Task: estimate the DD-PBE0 on r²SCAN geometries result for interstitial W in amorphous GeSe (most stable site in each amorphous cell, cell-averaged) (remark: not checked against measurements; a learned potential made the glass; inside a band).
Answer: (3+/4+) thermodynamic transition level above the valence band edge -0.03 eV

Q: What does HSE06 on r²SCAN geometries give for an In atom (bonded to 5 O and 1 H; to 6 O without the defect; 1.96 Å from the defect) at an O vacancy holding one H (charge -1; as H on metal; the missing O was bonded to 2 In and 2 Zn; nearest metals Zn at 1.9 Å, In at 2.1 Å, In at 2.3 Å, Zn at 2.7 Å and Zn at 3.2 Å) in amorphous oxide of In and Zn in the atomic ratio 1:2 (remark: such values missed their lab check, which had only other elements; a learned potential made the glass; it may ionize in a larger cell; metals trap two of the electrons, and in HSE06 such forms are almost never as stable as charge +1)?
A: The QCC C_Q for In-115 is -113 MHz.

Task: estimate the DFT (LDA) result for ZrO2 (polar orthorhombic, No. 29) doped with Sr and Mo on 6.25% and 6.25% of the cation sites respectively (fully relaxed, one Zr28Sr2Mo2O64 SQS, uniform switching through the tetragonal P4_2/nmc structure) (remark: the same calculation in r2SCAN+rVV10 missed its lab check; probably an upper bound; real films switch at far lower fields).
Answer: ideal coercive field from the steepest point of the switching energy profile, forward 9.9 MV/cm and intrinsic coercive field from the maximum slope of the switching path, backward 10.1 MV/cm

Q: What does DFT (r2SCAN) give for the (N_O–Ge_In) defect complex in bixbyite indium oxide [#206] (energetically preferred configuration in each charge state) (remark: the supercell may bias an open shell's anisotropy; not checked against measurements)?
A: The lowest eigenvalue of the elastic dipole tensor in charge state +3, with the Fermi level at the VBM (positive for lattice expansion) is -1.6 eV, the middle eigenvalue of the elastic dipole tensor, charge state +3, E_F at the valence band maximum (positive for lattice expansion) is 4.0 eV and the maximum eigenvalue of the elastic dipole tensor P_ij for q = +3 and E_F = E_VBM (positive = expansive) is 11.8 eV.

Q: What does r²SCAN on HSE06 geometries give for the (H_i–H_i) defect complex in θ-alumina [#12] (charge -1, spin 1/2, about C1 symmetry, nucleus: O with 1 H at 1.50 Å and 3 Al at 1.84 to 1.92 Å, 1.5 Å from the atom with the most spin) (remark: this charge is never the stable one)?
A: The quadrupolar coupling constant χ of oxygen-17 is -1.10 MHz and the spin density integrated over the atom's Voronoi cell is 0.224 electrons.

Task: estimate the RPBE//rev-vdW-DF2 result for the reaction PH* → H* + P* on Cu(111) (remark: not checked against measurements).
Answer: reaction energy at infinite separation of the adsorbed species -0.05 eV

Task: estimate the HSE06 on r²SCAN geometries result for a Zn atom (bonded to 4 O; 2.78 Å from the defect) at an O vacancy holding two H (charge +2; as one H on metal and a hydroxyl; the missing O was bonded to 3 In and 1 Zn; nearest metals In at 2.1 Å, In at 2.1 Å, Zn at 2.5 Å, In at 2.6 Å and Zn at 3.2 Å) in amorphous In-Ga-Zn oxide (In:Ga:Zn = 2:1:3) (remark: such values missed their lab check; a learned potential made the glass).
Answer: C_Q(⁶⁷Zn) -21.6 MHz

Q: What does DD-PBE0 on HSE06 geometries give for the (H_i–B_Mg) defect complex in rock-salt magnesium oxide (charge +1, spin 1/2, about Cs symmetry, nucleus: Mg with 6 O at 2.07 to 2.12 Å, 4.69 Å from the atom with the most spin) (remark: this charge is never the stable one; the isotropic part lacks core polarization)?
A: The ²⁵Mg Fermi contact term a_iso is -5.97 MHz and the ²⁵Mg axial hyperfine parameter b (A∥ = a + 2b) is -0.60 MHz.

Task: estimate the r²SCAN+rVV10//rev-vdW-DF2 result for CHOH on (CH3)3CN-precovered Mo(110) (1.7 (CH3)3CN/nm²) (in-plane cell area 1.75 nm²) (remark: the same calculation in rev-vdW-DF2 missed its lab check on clean surfaces).
Answer: formation energy relative to CH4(g), H2O(g) and H2(g) 0.97 eV

Task: estimate the DFT (r2SCAN) result for titanium aluminide [#123] (L1_0 structure, uniaxial compression along [100], other stresses relaxed) (remark: run without spin, though a magnetic state lies lower at the highest stress).
Answer: lowest vibrational frequency of a small supercell strained 12% in compression (rigid translations removed, imaginary shown as negative) 3.16 THz

Task: estimate the result of a mean-field microkinetic model on RPBE//rev-vdW-DF2 (worse than guessing on published processes) for thermal ALD of CuAl on Al/Cu-terminated η2-CuAl(001) (axes b < c < a) from Cu(P(CH3)3)(acac), then Al(CH3)3 (doses: 10 Pa for 2 s then 100 Pa for 10 s, with 5 s purges, acac: acetylacetonate) (remark: this model missed its lab check; growth from the precursor alone may be false; the model has no sink for the precursor's carbon, so any that stays limits growth; saturation is unsure, as dense layers rebuild the surface; the cycles deposit an excess of the co-reactant's metal, with solid C favoured; the co-reactant alone keeps depositing its own metal).
Answer: net Al gain per ALD cycle at a substrate temperature of 400 °C 6.7 atoms/nm² and net Cu gain per ALD cycle at a substrate temperature of 400 °C 0.00 atoms/nm²

Task: estimate the DFT (r2SCAN) result for a Zn atom (bonded to 4 O; 3.34 Å from the defect) at interstitial H (charge -1; as H on metal; nearest metals Zn at 1.6 Å, Ga at 1.8 Å, Ga at 2.9 Å, Zn at 3.1 Å and Zn at 3.2 Å) in amorphous oxide of Ga and Zn in the atomic ratio 2:1 (remark: not checked against measurements; a learned potential made the glass; usually not the lowest form at this charge; without the cell's charged background, about 0.2 eV higher per unit of positive charge; with the core hole its sign may differ).
Answer: initial-state ΔBE(Zn 1s) vs. the Zn mean in the defect-free film -0.38 eV and change in the atom's initial-state Zn 1s binding energy on introducing the defect -0.05 eV

Q: What does LAK on r²SCAN geometries give for an O atom (bonded to 2 Ga; 2.80 Å from the defect) at an O vacancy with one H 2.2 Å away (charge -1; as H on metal; the missing O was bonded to 1 Ga and 3 Zn; the metals nearest to the vacant site are Ga at 1.5 Å, Zn at 1.7 Å, Zn at 1.8 Å, Zn at 2.0 Å and Ga at 3.3 Å) in amorphous oxide of Ga and Zn in the atomic ratio 1:1 (remark: such values missed their lab check; a learned potential made the glass; metals trap two of the electrons; the sign means little, as η is near 1)?
A: The ¹⁷O quadrupolar coupling constant C_Q is 3.92 MHz.

Q: What does ωB97M-V/C-PCM//B3LYP-D4 give for the aqueous PAA oxidation of the Si-C bond of SiF3-CH2SiH3, cluster model of SiC or SiCO (3 addl. explicit H2O, 1 M etchant, alt. path (not lowest found), stepwise oxidation) (remark: this method missed its lab check; probably too high, as this functional overestimates saddles with a long O-O bond)?
A: The Gibbs energy of activation at 25 °C taken as the largest increase from the reactants or any preceding minimum is 138.3 kJ mol⁻¹.

Task: estimate the DFT (PBEsol) result for the band of the antisymmetric Mo-O stretch of O bonded to Mo (one mode per cell) at the reacting site after the step O-H* + MoO2Cl2 → O-MoO2Cl* + HCl on GaAs(110) slab with a single H adsorbed on every top-layer As and a single OH on every top-layer Ga (in-plane cell area of 1.4 nm²) (remark: the product may have lower forms).
Answer: average length of the stretching bonds 1.709 Å

Q: What does rev-vdW-DF2 give for a bilayer of GaSe-type GaInTe2 (Te-Ga-In-Te from the bottom) on GaSe-type GaInTe2 (Te-In-Ga-Te from the bottom) midway between AbbA BaaB and AbbA CbbC stacking (stacking sequence read from the bottom up, capital letters denote anions) (remark: not checked against measurements; sensitive to the choice of valence shells)?
A: The energy relative to AbbA BaaB stacking is 17.46 meV per unit cell and the perpendicular distance between facing atomic planes of neighbouring layers is 3.489 Å.